Calculated properties

vdW-DF3-opt1 run on As3AuO8 (C2/m) finished: computed electronic band gap = 0.33 eV
HSE06 run on GaLa2Si3 (Pmm2) finished: computed electronic band gap = 0.00 eV
optB86b-vdW run on ordered PbS0.25Se0.5Te0.25 (Pmm2) finished: computed electronic band gap = 0.23 eV
MS2 run on ordered WS1.25Se0.75 (P3m1), pressurized to 0.5 GPa finished: computed electronic band gap = 0.70 eV